DFT results

Q: What does DFT (r2SCAN) give for Sc3Sn in P63/mmc, hexagonal?
A: The K_0 is 72 GPa.

Q: What does DFT (r2SCAN) give for La3Ag3Zn8 in Immm, orthorhombic?
A: The K_0 is 74 GPa.

Task: estimate the DFT (r2SCAN) result for Pd2ZnIn2 in P-3m1, trigonal.
Answer: K_0 112 GPa

Task: estimate the DFT (r2SCAN) result for InO(OH) in P213, cubic.
Answer: K_0 155 GPa

Task: estimate the DFT (r2SCAN) result for La2Pt4Ga3P in P-4m2, tetragonal.
Answer: K_0 131 GPa

Q: What does DFT (r2SCAN) give for ordered Sr0.5Ca0.5PdGa in P-3m1, trigonal?
A: The K_0 is 54 GPa.

Q: What does DFT (r2SCAN) give for MgRhAgIn in F-43m, cubic?
A: The K_0 is 116 GPa.

Q: What does DFT (r2SCAN) give for Ni2Zn3 in R-3m, rhombohedral?
A: The K_0 is 150 GPa.

Task: estimate the r2SCAN+rVV10 result for C15H12BrN3O in P21, monoclinic.
Answer: K_0 11 GPa

Q: What does DFT (r2SCAN) give for AuZnIn4 in P4/mmm?
A: The K_0 is 58 GPa.

Task: estimate the r2SCAN+rVV10 result for SiSe2 in P21/c.
Answer: K_0 17 GPa

Q: What does r2SCAN+rVV10 give for NbVTe4 in P2/m, monoclinic?
A: The K_0 is 31 GPa.

Task: estimate the DFT (r2SCAN) result for Sc8Al2Sn in C2/m, monoclinic.
Answer: K_0 68 GPa

Task: estimate the DFT (r2SCAN) result for Ti5PdZn4 in Pmmm, orthorhombic.
Answer: K_0 123 GPa

Q: What does DFT (r2SCAN) give for LaYIr4 in F-43m, cubic?
A: The K_0 is 198 GPa.

Q: What does DFT (r2SCAN) give for ordered Ga0.3Al0.7 in C2/m, monoclinic?
A: The K_0 is 82 GPa.

Task: estimate the DFT (r2SCAN) result for Y4AgGa3 in P4/mmm, tetragonal.
Answer: K_0 71 GPa

Task: estimate the DFT (r2SCAN) result for Hf4Ni3P8 in P-4m2.
Answer: K_0 162 GPa

Q: What does DFT (r2SCAN) give for V6AuSn in Pm-3?
A: The K_0 is 132 GPa.

Q: What does DFT (r2SCAN) give for Ca2ZrRuO6 in P21/c, monoclinic?
A: The K_0 is 176 GPa.

Task: estimate the DFT (r2SCAN) result for Zr2MoB2 in P4/mbm.
Answer: K_0 199 GPa

Q: What does DFT (r2SCAN) give for LaCo2SiC in Cmcm, orthorhombic?
A: The K_0 is 138 GPa.

Task: estimate the DFT (r2SCAN) result for PdPtGe2 in Pmn21, orthorhombic.
Answer: K_0 148 GPa

Task: estimate the DFT (r2SCAN) result for Zr8C4N3 in C2/m, monoclinic.
Answer: K_0 221 GPa